Calculated properties

crystal & space group & case & method & remark & result \\
\hline
a single Ti adatom on bare anatase TiO2(101) & - & - & r2SCAN+rVV10 & the adatom is metastable, as it's lower once it enters or rearranges the surface & distance to the nearest O atom (at its lowest site) 1.90 Å; height above the clean surface's outermost atom (at its lowest site) 0.31 Å; Bader charge (at its lowest site) 1.85 e; magnitude of its Hirshfeld spin moment (at its lowest site) 0.94 μB \\
O_N near the interface of pseudomorphic Al0.25Ga0.75N on GaN(0001) & - & 4.2 Å into the GaN from interface 1, the Ga face, (0001), of GaN against Al0.25Ga0.75N & DFT-r2SCAN & one site in one model; shallow levels aren't counted & stable charge across the gap of GaN 1 e \\
α-cristobalite SiO2(101) with 4.9 Q³ silanols/nm² & - & Y atom (bonded to 15 C, and to O of the surface) of intact adsorbed Y(EtCp)3, coverage 0.61 per nm² & r2SCAN+rVV10 & - & shortest bond length Y-C 2.66 Å; longest bond length Y-C 2.88 Å; bond length Y-O (to the surface) 2.49 Å; height above the adsorbate-free surface's top heavy atom 2.4 Å \\
Al2Au & Fm-3m & freestanding 0.85-nm-thick (110)-oriented thin film, 4 atomic layers & PBEsol on rescaled r2SCAN geometries & this method missed its lab check on elements' work functions & work function 4.61 eV \\
monoclinic O2Zr & - & Si dopant on a Zr site next to an O-site vacancy (Si_Zr–V_O), charge -1, spin 1/2, on the O site with 3 Zr at a mean 2.09 Å, about C1 symmetry, nucleus: Si with 2 O at 1.69 to 1.72 Å and 1 Zr at 2.77 Å, part of the defect and with the most spin & DFT-HSE06 & the isotropic part lacks core polarization & isotropic ²⁹Si hyperfine coupling a -699 MHz; axial ²⁹Si hyperfine coupling b (A∥ = a + 2b) -60.0 MHz \\
interstitial H at the Σ3 (112)[1-10] symmetric tilt grain boundary in diamond-cubic Si & - & most stable interstitial site, charge 0, one solute atom per 1.45 nm² & DFT-r2SCAN & not checked against measurements & segregation energy from an interstitial site in bulk Si (negative if bound) -0.69 eV \\
non-crystalline In–Ga–Zn oxide with [In]:[Ga]:[Zn] = 2:3:1 & - & O atom (neighbours Ga at 1.84 Å (which has 4 O), Ga at 1.87 Å (4 O), In at 2.17 Å (5 O); 2.86 Å from the defect) at an O vacancy (charge +2; the missing O was bonded to 2 Ga and 1 Zn; nearest metals Zn at 2.2 Å, In at 2.5 Å, Ga at 2.7 Å, Ga at 3.0 Å and Zn at 3.2 Å), 1 eV broadening, energy scale calibrated to ZnO's measured peak & r2SCAN with half a core hole & not checked against measurements; a learned potential made the glass & peak cross-section of the O K-edge absorption (1st of 2 peaks) 1.43 Mb; peak cross-section of the O K-edge absorption (2nd of 2 peaks) 0.51 Mb \\
amorphous In-Ga-O with In:Ga = 3:1 & - & In atom (bonded to 6 O; 3.52 Å from the defect) at interstitial H (charge -1; as H on metal; nearest metals In at 1.8 Å, In at 1.9 Å, In at 3.0 Å, In at 3.1 Å and In at 3.1 Å) & LAK on r2SCAN geometries & such values missed their lab check, which had only other elements; a learned potential made the glass; usually not the lowest form at this charge; the sign means little, as η is near 1 & quadrupole coupling C_Q of ¹¹⁵In -151 MHz \\
normal Si-O bond close to the Si(001)/Si4O5N2 interface & - & 1.3 Å into the Si from interface 2, total charge 0, reaction: Si-O + H2 → Si-H + H-O & HISS + transition-state theory with a kT/h prefactor & one path at one site in one model; not checked against measurements & log10 of the zero-point-corrected forward rate per second (at 125 °C) -3.4; log10 of the zero-point-corrected forward rate per second (at 400 °C) 3.5; log10 of the zero-point-corrected reverse rate per second (at 125 °C) -1.6; log10 of the zero-point-corrected reverse rate per second (at 400 °C) 4.6 \\
hydroxylated monoclinic HfO2(001) surface (7.6 bridging OH/nm²) & - & N atom (bonded to N) of intact adsorbed N2O, coverage 0.95 per nm² & r2SCAN+rVV10 & - & bond length N-N 1.12 Å; height above the adsorbate-free surface's top heavy atom 2.6 Å \\
an extra Ag atom in amorphous SiO2 of ordinary density, built by bond switching & - & charge +2, mean over cells' lowest sites & DFT-r2SCAN & this method missed its lab check; the glass is a bond-switching model & distance from Ag to its nearest atom 2.26 Å \\
β-Si3N4(0001) with 6.0 NH2 and 6.0 NH per nm² & - & reaction N-Zr(NH2)(NMe2)2* + NH3 → N-Zr(NH2)2(NMe2)* + HNMe2 (co-reactant's ligand exchange; following N-H* + Zr(NMe2)4 → N-Zr(NMe2)3* + HNMe2 and then N-Zr(NMe2)3* + NH3 → N-Zr(NH2)(NMe2)2* + HNMe2; the grafted Zr is bonded to one NH and one NH2 of the surface), 1.50 nm² cell & transition-state theory on HSE06-D3(BJ)//r2SCAN+rVV10 with a CCSD(T) cluster correction & r2SCAN+rVV10 missed its lab check on barriers; the products lie above the transition state & log10 of the rate of crossing the barrier in s⁻¹ (from the gas at 1 Torr, per free site, 100 °C) -2.8; log10 of the rate of crossing the barrier in s⁻¹ (from the gas at 1 Torr, per free site, 200 °C) -1.7; log10 of the rate of crossing the barrier in s⁻¹ (from the gas at 1 Torr, per free site, 300 °C) -1.0; log10 of the rate of crossing the barrier in s⁻¹ (from the gas at 1 Torr, per free site, 400 °C) -0.4; log10 of the rate constant of crossing the barrier in s⁻¹ (from the adsorbed state, 100 °C) 1.8; log10 of the rate constant of crossing the barrier in s⁻¹ (from the adsorbed state, 200 °C) 4.2 \\
rocksalt PbSe & - & Li dopant on a Pb site (Li_Pb) & r2SCAN+rVV10 with HSE06 band edges + a hydrogenic model with r2SCAN's band mass & spin-orbit coupling matters here, and is left out; this method missed its lab check & transition level above valence band (0/-1) 0.00 eV; transition level below conduction band (0/-1) 0.72 eV \\
wurtzite AlN & P6_3mc & Ca dopant on an Al site next to a Ti dopant on an Al site (Ca_Al–Ti_Al), charge 0, atom: Ca with 4 N at 2.19 to 2.23 Å, part of the defect & r2SCAN ΔSCF & such values missed their lab check, which had only other elements & core-level Ca 2p binding-energy shift (relative to Ca on Al's site at charge -1) 0.69 eV; initial-state part of the Ca 2p shift (relative to Ca on Al's site at charge -1) 0.72 eV; final-state (screening) part of the Ca 2p shift (relative to Ca on Al's site at charge -1) -0.03 eV \\
gaseous Si(O)MeF & - & name: fluoro(methyl)oxosilicon & binary-encounter-Bethe (BEB) theory on G0W0 levels//ωB97X-D3(BJ) & this method missed its lab check & peak total electron-impact ionization cross section 8.34 Å² \\
the aqueous cleavage of the Si-O bond of Si(OH)3-OTi(OH)3 (a cluster model of a silicate of Ti) by OH⁻ & - & 3 further explicit waters, etchant at 1 mol/L, associative path & ωB97M-V/SMD//B3LYP-D4 & this method missed its lab check; the metal has fewer neighbors than in many solids, so may react far more easily than its film; the metal may hold too few waters; forms with a further bridge, which can be much lower, were left out & gas-phase electronic part of the Gibbs energy barrier at 25 °C 105.3 kJ/mol; continuum solvation part of the Gibbs energy barrier at 25 °C -41.9 kJ/mol; zero-point part of the Gibbs energy barrier at 25 °C -3.4 kJ/mol; thermal enthalpy part of the Gibbs energy barrier at 25 °C -1.0 kJ/mol; entropic (-TΔS) part of the Gibbs energy barrier at 25 °C 2.0 kJ/mol \\
ferroelectric Pca2_1 Hf0.5Zr0.5O2(001) film sandwiched between Ti-terminated TiN(111) electrodes under short-circuit conditions & - & 8 cation planes thick, ordered alloy, rock-salt TiN strained to fit the film, abrupt single-domain model, polarization counted from cubic fluorite, with Ru in place of the metal of the electrode's first plane at its top interface, polarized away from the top interface & r2SCAN+rVV10 & not checked against measurements; the film became distorted at an interface; the reference film became distorted at an interface & shift of the top interface's electron barrier from the unmodified interface's 0.41 eV \\
clean bixbyite Y2O3(111) with 9.3 O/nm² exchanged for S & - & 1.94 nm² cell & r2SCAN+rVV10 & a rebuilt layer, which a real surface needn't reach; from a provisional projection & mean ICOHP of the intact back bonds to O before the modification (lifted surface Y bonded to 3 S of the added atoms) -4.30 eV; mean ICOHP of the intact back bonds to O after the modification (lifted surface Y bonded to 3 S of the added atoms) -5.20 eV \\
amorphous In-Ga oxide (In:Ga = 2:1) & - & Ga atom (bonded to 5 O; 2.37 Å from the defect) at an O vacancy holding two H (charge +2; as one H on metal and a hydroxyl; the missing O was bonded to 1 In and 2 Ga; nearest metals Ga at 1.8 Å, Ga at 2.0 Å, In at 2.6 Å, In at 3.3 Å and In at 3.3 Å) & LAK on r2SCAN geometries & such values missed their lab check; a learned potential made the glass; includes a lasting rearrangement of the glass & quadrupole coupling C_Q of ⁷¹Ga -20.6 MHz \\
amorphous In-Zn-O with In:Zn = 5:1 & - & O atom (of a hydroxyl; neighbours Zn at 2.01 Å (which has 4 O), In at 2.17 Å (5 O); H at 0.968 Å; 0.97 Å from the defect) at interstitial H (charge +1; as a hydroxyl; nearest metals Zn at 2.4 Å, In at 2.7 Å, In at 2.8 Å, In at 3.0 Å and In at 3.5 Å), 1 eV broadening, energy scale calibrated to ZnO's measured peak & r2SCAN with half a core hole & not checked against measurements; a learned potential made the glass & peak cross-section of the O K-edge absorption (1st of 2 peaks) 1.34 Mb; peak cross-section of the O K-edge absorption (2nd of 2 peaks) 0.59 Mb \\
GeAsSe & Pnna & Bi on Se's site & r2SCAN+rVV10 with HSE06 band edges & such peaks were too low in GaN; this method missed its lab check on levels & emission peak if radiative (hole capture at charge -1) 1.34 eV \\
As2GaIn & - & primary As recoil, CuAu-ordered zinc blende structure, bonded to 2 Ga and 2 In, 144-atom cell at 0 K, kicked along [1 -0.15 -0.7], 42° from pointing at a bonded neighbour, on a line that passes 1.1 Å from the As atom 4.2 Å ahead, one trajectory after a recoil of 15.7 eV & PBEsol on r2SCAN geometries & not checked against measurements & potential energy over the perfect crystal's (at the trajectory's highest frame) 10.93 eV \\
hexagonal La2O3 & P-3m1 & Y dopant on a La site (Y_La), charge 0, atom: O with 1 Y at 2.32 Å and 3 La at 2.35 Å, 2.3 Å from the defect & DFT-r2SCAN & - & Bader charge of O (ground state) -1.38 e; change in the Bader charge of O (from the perfect crystal) -0.02 e \\
β-Ga2O3 & - & S dopant on an O site next to an O-site vacancy (S_O–V_O), in its lowest form at each charge & DD-r2SCAN & the pair may not be bound; its two charges lie on unlike sites or axes; not checked against measurements & transition level above valence band (+4/+2) 1.75 eV; pressure coefficient of the transition level's height above the valence band (+4/+2) 1 meV/GPa; pressure coefficient of the transition level's depth below the conduction band (+4/+2) 44 meV/GPa \\
amorphous phase of MgSiO3 & - & reaction Si-O + H2 → Si-H + H-O of one molecule with one Si-O bond, at one 1.65 Å bond picked for a low transition state, with the attacked Si bonded to 4 O, and the leaving O to 1 Si and 2 Mg at angles of 93° and 113° to the bond, before the molecule comes & r2SCAN+rVV10 & a learned potential made the glass & Bader charge of the attacked Si 3.22 e; Bader charge of the leaving O -1.64 e \\
bare Al(111) & - & ordered monolayer of the amine C10H6F17N (R-NH2 → RNH2*, R = 1H,1H,2H,2H-perfluorodecyl), 2.42 molecules per nm², 1 per cell & optB88-vdW on rev-vdW-DF2 geometries & not checked against measurements; a thicker slab binds a little more weakly & reaction energy per molecule (from the uncoated surface and the gas, negative if favourable) -1.92 eV \\
aqueous oxidation of the Si-Si bond of SiH(SiH3)(OH)-SiH3 (a silicon cluster model) by peracetic acid with HF & - & 3 further explicit waters, etchant at 1 mol/L, its parts already together, multistep oxidation & ωB97M-V/C-PCM//B3LYP-D4 & this method missed its lab check & Gibbs energy barrier at 25 °C (largest rise from the reactants or any minimum reached first) 85.9 kJ/mol; log10 of the Eyring rate per bond in s⁻¹ (25 °C, 1 mol/L of preassociated etchant) -2.3 \\
rock salt-type GaN:Be,Si (8.33% Be, 8.33% Si, relative to all cations) & - & stress-free, one quasi-random Ga40Be4Si4N48 cell & HSE06 on r2SCAN+rVV10 geometries & not checked against measurements & highest filled level relative to the wurtzite phase's (aligned at the anions) -0.06 eV; lowest empty level relative to the wurtzite phase's (aligned at the anions) -1.09 eV \\
rutile MgF2 & P42/mnm & interstitial Fe & DFT-HSE06 & a lower state may be missing; this method missed its lab check on levels & zero phonon line (hole capture at charge +1) 6.08 eV; relaxation energy (hole capture at charge +1) 2.13 eV; emission peak if radiative (hole capture at charge +1) 3.95 eV; emission width at 300 K (hole capture at charge +1) 0.93 eV \\
diffusion of the Si vacancy along the coincidence interface of tetragonal WSi2(110) with Ta-terminated WC-type TaN(0001) & - & matched at 4:9 surface cells, rotated by 0.2°, TaN strained by 3.1% and 2.3% & DFT-PBEsol & the same calculation in r2SCAN missed its lab check; an idealized interface & segregation energy from the same defect in bulk WSi2 (negative if bound) -0.85 eV \\
Al(CH3)3* → Al(CH3)2* + CH3* step on Al-terminated RuAl(100) already holding 11.2 CO* per nm² & - & 1.07 nm² cell & harmonic transition-state theory on r2SCAN+rVV10//rev-vdW-DF2 & the same calculation in rev-vdW-DF2 missed its lab check on clean surfaces' barriers; the surface itself rearranges; the layer rearranges into a higher form than its reference, and a lower one may exist; the path may rise further; only an estimate, as no saddle converged & log10 of the reaction probability per collision from the gas (300 °C, if the layer doesn't block it) -39.4 \\
Y:HfO2 in the antipolar Pbca phase with 6.25% cation-site substitution and compensating vacancies on 1.56% of the O sublattice, dopants filling adjacent polar-phase (001) cation planes in turn & - & stress-free, Hf30Y2O63 cell & DFT (LDA) & not checked against measurements & energy relative to the polar Pca21 phase -17.2 meV per formula unit \\